Simulation summary

At the PBEsol ΔSCF on HSE06 geometries level, a Ga atom (bonded to 3 N at 1.87 to 1.89 Å and 1 H at 1.95 Å; bonded to the added H; 3.4 Å into the GaN from the interface at the N face (000-1) of GaN) at interstitial H (charge +1; 5.4 Å into the GaN from the interface at the N face (000-1) of GaN) in a stack of Al2SiO5 on GaN(0001) (remark: atoms' shifts narrowly missed their lab check; one small model of the interface) shows a shift in the gallium 2p core-electron binding energy from its mean inside the pristine GaN of 1.20 eV, a ΔE$_{init}$(Ga 2p) relative to the mean binding energy inside defect-free GaN of 1.30 eV and a core-hole screening term in the gallium 2p photoemission shift from the mean line inside the GaN before the defect is introduced of -0.10 eV.
At the DFT (r2SCAN) level, an O atom (bonded to 4 In; 3.37 Å from the defect) at an O vacancy holding one H (charge -1; as H on metal; the missing O was bonded to 2 Ga; nearest metals Ga at 1.4 Å, Ga at 1.7 Å, Ga at 2.6 Å, In at 2.9 Å and In at 3.5 Å) in amorphous ternary oxide containing indium and gallium in a mole ratio of 1 to 2 (remark: such values missed their lab check; a learned potential made the glass; metals trap two of the electrons, and in HSE06 such forms are almost never as stable as charge +1) shows a C_Q (e²qQ/h) of ¹⁷O of -3.01 MHz and a η (EFG) of 0.89.
At the RPBE level, a single Ta adatom on Rh(111) under 3% of biaxial compression (remark: not checked against measurements) shows a lowest hopping diffusion barrier of 0.319 eV.
At the rev-vdW-DF2 level, the band of the O-H stretch of hydrogen-bonded OH bonded to Si (one mode per cell) at the reacting site before the step O-MoCl4* + N2H4 → O-MoCl3(NHNH2)* + HCl (earlier: MoCl5 binds at O-H and loses Cl as HCl) on α-cristobalite SiO2(101) with 4.9 single silanols per nm² (1.6 nm² cell) (remark: not checked against measurements) shows an integrated IR absorption intensity per cell, polarised along the surface normal of 73 km/mol.
According to rev-vdW-DF2, the band of the bend of OH bonded to Hf and In (the higher in wavenumber of 2 such; one mode per cell) at the reacting site before the step O-HfCl3* + H2O → O-HfCl2(OH)* + HCl (earlier: HfCl4 binds at O-H and loses Cl as HCl) on amorphous InGaZnO$_4$ with a surface OH density of 6.9 nm⁻² (slab model with a cell area of 1.2 nm²) (remark: such values missed their lab check in r2SCAN+rVV10; one small patch, and a learned potential made the glass; other bonds also changed, which the equation doesn't show) has a wave number (harmonic) of 1188 cm-1.
At the HISS level, the Lu$_\text{Hf}$-In$_\text{Hf}$ associate in monoclinic hafnium oxide [P2$_1$/c] (μ$_{tot}$(q = -1) = 1 μB, μ$_{tot}$(q = -2) = 0 μB, q = -2 in a metastable atomic configuration) (remark: one charge is never the lowest (negative U); the pair isn't bound at some charges; such values missed their lab check) shows a vertical luminescence energy for conduction-band electron capture, initial defect charge -1 of 3.60 eV and a vertical optical ionization energy, electron to the conduction band, initial charge state -2 of 6.35 eV.
According to RPBE//rev-vdW-DF2, the reaction HfF4* + H* → HfF3* + HF* on Si-terminated HfSi(210) (axes b < c < a) has an energy barrier measured from the isolated adsorbed reactants of 1.70 eV.
At the HSE06-D3//r2SCAN+rVV10 level, CF$_4$ adsorption on clean Ia-3 Y$_2$O$_3$(111) (not dissociated, surface concentration 0.52E14 cm-2) (remark: not checked against measurements) shows an energy of adsorption, negative when adsorption is favorable of -0.32 eV.